{"compound": "tetragonal Sc2MgSn2", "space_group": "P4/mbm", "system": "tin-119 Mössbauer spectra", "method": "DFT (r2SCAN)", "isomeric shift of Sn referred to CaSnO3 or SnO2 [mm/s]": 1.83, "Sn quadrupole splitting [mm/s]": -1.29, "Sn-site Vzz [×10²¹ V/m²]": 14.1, "EFG asymmetry parameter η at the Sn site": 0.78}
{"compound": "tetragonal AuInSn", "space_group": "P42/mmc", "system": "tin-119 Mössbauer spectra", "method": "DFT (r2SCAN)", "isomeric shift of Sn referred to CaSnO3 or SnO2 [mm/s]": 2.47, "Sn quadrupole splitting [mm/s]": -0.15, "Sn-site Vzz [×10²¹ V/m²]": 1.82, "EFG asymmetry parameter η at the Sn site": 0.00}
{"compound": "triclinic SnSO4", "space_group": "P-1", "system": "tin-119 Mössbauer spectra", "method": "r²SCAN+rVV10", "isomeric shift of Sn referred to CaSnO3 or SnO2 [mm/s]": 3.90, "Sn quadrupole splitting [mm/s]": 1.52, "Sn-site Vzz [×10²¹ V/m²]": -18.4, "EFG asymmetry parameter η at the Sn site": 0.06}
{"compound": "hexagonal Ir2ZrSn", "space_group": "P63/mmc", "system": "tin-119 Mössbauer spectra", "method": "DFT (r2SCAN)", "isomeric shift of Sn referred to CaSnO3 or SnO2 [mm/s]": 1.37, "Sn quadrupole splitting [mm/s]": -1.13, "Sn-site Vzz [×10²¹ V/m²]": 13.6, "EFG asymmetry parameter η at the Sn site": 0.00}
{"compound": "monoclinic In4SnSe7", "space_group": "Pc", "system": "tin-119 Mössbauer spectra", "method": "r²SCAN+rVV10", "isomeric shift of Sn referred to CaSnO3 or SnO2 [mm/s]": 3.43, "Sn quadrupole splitting [mm/s]": 1.10, "Sn-site Vzz [×10²¹ V/m²]": -12.7, "EFG asymmetry parameter η at the Sn site": 0.50}
{"compound": "orthorhombic Sr2SnSe4", "space_group": "Ama2", "system": "tin-119 Mössbauer spectra", "method": "r²SCAN+rVV10", "isomeric shift of Sn referred to CaSnO3 or SnO2 [mm/s]": 1.54, "Sn quadrupole splitting [mm/s]": -0.30, "Sn-site Vzz [×10²¹ V/m²]": 3.53, "EFG asymmetry parameter η at the Sn site": 0.38}
{"compound": "cubic CeSn3", "space_group": "Pm-3m", "system": "tin-119 Mössbauer spectra", "method": "DFT (r2SCAN)", "isomeric shift of Sn referred to CaSnO3 or SnO2 [mm/s]": 2.42, "Sn quadrupole splitting [mm/s]": -1.49, "Sn-site Vzz [×10²¹ V/m²]": 17.9}
{"compound": "orthorhombic Mg3In3Sn2", "space_group": "Pmmm", "system": "tin-119 Mössbauer spectra", "method": "DFT (r2SCAN)", "isomeric shift of Sn referred to CaSnO3 or SnO2 [mm/s]": 2.47, "Sn quadrupole splitting [mm/s]": -0.93, "Sn-site Vzz [×10²¹ V/m²]": 9.93, "EFG asymmetry parameter η at the Sn site": 0.91}
{"compound": "orthorhombic GaSnON", "space_group": "Pca21", "system": "tin-119 Mössbauer spectra", "method": "r²SCAN+rVV10", "isomeric shift of Sn referred to CaSnO3 or SnO2 [mm/s]": 2.74, "Sn quadrupole splitting [mm/s]": 2.35, "Sn-site Vzz [×10²¹ V/m²]": -27.9, "EFG asymmetry parameter η at the Sn site": 0.28}
{"compound": "tetragonal Sr5Ag2Sn", "space_group": "I4/mcm", "system": "tin-119 Mössbauer spectra", "method": "DFT (r2SCAN)", "isomeric shift of Sn referred to CaSnO3 or SnO2 [mm/s]": 1.90, "Sn quadrupole splitting [mm/s]": -0.16, "Sn-site Vzz [×10²¹ V/m²]": 1.91, "EFG asymmetry parameter η at the Sn site": 0.00}
{"compound": "orthorhombic Mg14NiSn", "space_group": "Amm2", "system": "tin-119 Mössbauer spectra", "method": "DFT (r2SCAN)", "isomeric shift of Sn referred to CaSnO3 or SnO2 [mm/s]": 2.19, "Sn quadrupole splitting [mm/s]": -0.50, "Sn-site Vzz [×10²¹ V/m²]": 5.94, "EFG asymmetry parameter η at the Sn site": 0.22}
{"compound": "orthorhombic Pb4Sn2Ta2O13", "space_group": "Imm2", "system": "tin-119 Mössbauer spectra", "method": "DFT (r2SCAN)", "isomeric shift of Sn referred to CaSnO3 or SnO2 [mm/s]": 0.06, "Sn quadrupole splitting [mm/s]": 0.50, "Sn-site Vzz [×10²¹ V/m²]": -5.77, "EFG asymmetry parameter η at the Sn site": 0.55}
{"compound": "Ca3PdAu2Sn3", "space_group": "P-62m", "system": "119Sn Mössbauer spectrum", "method": "DFT (r2SCAN)", "isomeric shift of Sn referred to CaSnO3 or SnO2 [mm/s]": 1.91, "Sn quadrupole splitting [mm/s]": -0.82, "Sn-site Vzz [×10²¹ V/m²]": 9.20, "EFG asymmetry parameter η at the Sn site": 0.70}
{"compound": "triclinic MgGaSn", "space_group": "P-1", "system": "tin-119 Mössbauer spectra", "method": "DFT (r2SCAN)", "isomeric shift of Sn referred to CaSnO3 or SnO2 [mm/s]": 2.35, "Sn quadrupole splitting [mm/s]": -0.68, "Sn-site Vzz [×10²¹ V/m²]": 7.49, "EFG asymmetry parameter η at the Sn site": 0.78}
{"compound": "monoclinic Ag6Ga2Sn", "space_group": "C2/c", "system": "tin-119 Mössbauer spectra", "method": "DFT (r2SCAN)", "isomeric shift of Sn referred to CaSnO3 or SnO2 [mm/s]": 2.31, "Sn quadrupole splitting [mm/s]": 0.88, "Sn-site Vzz [×10²¹ V/m²]": -9.48, "EFG asymmetry parameter η at the Sn site": 0.87}
{"compound": "monoclinic Pd8SnBi2", "space_group": "C2/m", "system": "tin-119 Mössbauer spectra", "method": "DFT (r2SCAN)", "isomeric shift of Sn referred to CaSnO3 or SnO2 [mm/s]": 1.50, "Sn quadrupole splitting [mm/s]": 0.53, "Sn-site Vzz [×10²¹ V/m²]": -6.43, "EFG asymmetry parameter η at the Sn site": 0.04}
{"compound": "orthorhombic Y2GaSn", "space_group": "Amm2", "system": "tin-119 Mössbauer spectra", "method": "DFT (r2SCAN)", "isomeric shift of Sn referred to CaSnO3 or SnO2 [mm/s]": 1.78, "Sn quadrupole splitting [mm/s]": 0.81, "Sn-site Vzz [×10²¹ V/m²]": -9.60, "EFG asymmetry parameter η at the Sn site": 0.34}
{"compound": "Na2SnBr5", "space_group": "Cmcm", "system": "119Sn Mössbauer spectrum", "method": "r²SCAN+rVV10", "isomeric shift of Sn referred to CaSnO3 or SnO2 [mm/s]": 2.70, "Sn quadrupole splitting [mm/s]": -0.89, "Sn-site Vzz [×10²¹ V/m²]": 10.8, "EFG asymmetry parameter η at the Sn site": 0.02}
{"compound": "hexagonal LaAgSn", "space_group": "P63/mmc", "system": "tin-119 Mössbauer spectra", "method": "DFT (r2SCAN)", "isomeric shift of Sn referred to CaSnO3 or SnO2 [mm/s]": 1.74, "Sn quadrupole splitting [mm/s]": 0.39, "Sn-site Vzz [×10²¹ V/m²]": -4.76, "EFG asymmetry parameter η at the Sn site": 0.00}
{"compound": "monoclinic CoSn2Br6", "space_group": "C2/c", "system": "tin-119 Mössbauer spectra", "method": "r²SCAN+rVV10", "isomeric shift of Sn referred to CaSnO3 or SnO2 [mm/s]": 3.80, "Sn quadrupole splitting [mm/s]": 0.70, "Sn-site Vzz [×10²¹ V/m²]": -8.48, "EFG asymmetry parameter η at the Sn site": 0.09}
{"compound": "orthorhombic CuCrSnS4", "space_group": "Imma", "system": "tin-119 Mössbauer spectra", "method": "DFT (r2SCAN)", "isomeric shift of Sn referred to CaSnO3 or SnO2 [mm/s]": 1.33, "Sn quadrupole splitting [mm/s]": 0.19, "Sn-site Vzz [×10²¹ V/m²]": -2.33, "EFG asymmetry parameter η at the Sn site": 0.20}
{"compound": "Mg6AlSn", "space_group": "P4/mmm", "system": "119Sn Mössbauer spectrum", "method": "DFT (r2SCAN)", "isomeric shift of Sn referred to CaSnO3 or SnO2 [mm/s]": 2.07, "Sn quadrupole splitting [mm/s]": -0.26, "Sn-site Vzz [×10²¹ V/m²]": 3.13, "EFG asymmetry parameter η at the Sn site": 0.00}
{"compound": "orthorhombic ErSnGe", "space_group": "Cmcm", "system": "tin-119 Mössbauer spectra", "method": "DFT (r2SCAN)", "isomeric shift of Sn referred to CaSnO3 or SnO2 [mm/s]": 2.07, "Sn quadrupole splitting [mm/s]": 1.39, "Sn-site Vzz [×10²¹ V/m²]": -16.7, "EFG asymmetry parameter η at the Sn site": 0.13}
{"compound": "orthorhombic Nb12In3Sn", "space_group": "Pmmm", "system": "tin-119 Mössbauer spectra", "method": "DFT (r2SCAN)", "isomeric shift of Sn referred to CaSnO3 or SnO2 [mm/s]": 1.41, "Sn quadrupole splitting [mm/s]": -0.04, "Sn-site Vzz [×10²¹ V/m²]": 0.40, "EFG asymmetry parameter η at the Sn site": 0.95}
{"compound": "trigonal MgZnSnF6", "space_group": "P312", "system": "tin-119 Mössbauer spectra", "method": "DFT (r2SCAN)", "isomeric shift of Sn referred to CaSnO3 or SnO2 [mm/s]": 4.63, "Sn quadrupole splitting [mm/s]": 0.15, "Sn-site Vzz [×10²¹ V/m²]": -1.83, "EFG asymmetry parameter η at the Sn site": 0.00}
{"compound": "tetragonal YPt7Sn2Ge2", "space_group": "I4/mmm", "system": "tin-119 Mössbauer spectra", "method": "DFT (r2SCAN)", "isomeric shift of Sn referred to CaSnO3 or SnO2 [mm/s]": 2.10, "Sn quadrupole splitting [mm/s]": 0.10, "Sn-site Vzz [×10²¹ V/m²]": -1.23, "EFG asymmetry parameter η at the Sn site": 0.00}
{"compound": "PtSnSi", "space_group": "R-3m", "system": "119Sn Mössbauer spectrum", "method": "DFT (r2SCAN)", "isomeric shift of Sn referred to CaSnO3 or SnO2 [mm/s]": 2.35, "Sn quadrupole splitting [mm/s]": 0.01, "Sn-site Vzz [×10²¹ V/m²]": -0.134, "EFG asymmetry parameter η at the Sn site": 0.00}
{"compound": "hexagonal Sc6Sn2Si", "space_group": "P-62m", "system": "tin-119 Mössbauer spectra", "method": "DFT (r2SCAN)", "isomeric shift of Sn referred to CaSnO3 or SnO2 [mm/s]": 1.75, "Sn quadrupole splitting [mm/s]": -0.61, "Sn-site Vzz [×10²¹ V/m²]": 7.38, "EFG asymmetry parameter η at the Sn site": 0.00}
{"compound": "tetragonal BaAg2Sn2", "space_group": "I4/mmm", "system": "tin-119 Mössbauer spectra", "method": "DFT (r2SCAN)", "isomeric shift of Sn referred to CaSnO3 or SnO2 [mm/s]": 2.29, "Sn quadrupole splitting [mm/s]": 1.30, "Sn-site Vzz [×10²¹ V/m²]": -15.7, "EFG asymmetry parameter η at the Sn site": 0.00}
{"compound": "monoclinic Mg5SnCl12", "space_group": "C2/m", "system": "tin-119 Mössbauer spectra", "method": "r²SCAN+rVV10", "isomeric shift of Sn referred to CaSnO3 or SnO2 [mm/s]": 4.43, "Sn quadrupole splitting [mm/s]": -0.28, "Sn-site Vzz [×10²¹ V/m²]": 3.36, "EFG asymmetry parameter η at the Sn site": 0.01}
{"compound": "trigonal CaGaSn", "space_group": "P3m1", "system": "tin-119 Mössbauer spectra", "method": "DFT (r2SCAN)", "isomeric shift of Sn referred to CaSnO3 or SnO2 [mm/s]": 1.91, "Sn quadrupole splitting [mm/s]": -0.07, "Sn-site Vzz [×10²¹ V/m²]": 0.82, "EFG asymmetry parameter η at the Sn site": 0.00}
{"compound": "tetragonal Rh2CrSn", "space_group": "I4/mmm", "system": "tin-119 Mössbauer spectra", "method": "DFT (r2SCAN)", "isomeric shift of Sn referred to CaSnO3 or SnO2 [mm/s]": 1.34, "Sn quadrupole splitting [mm/s]": 0.15, "Sn-site Vzz [×10²¹ V/m²]": -1.81, "EFG asymmetry parameter η at the Sn site": 0.00}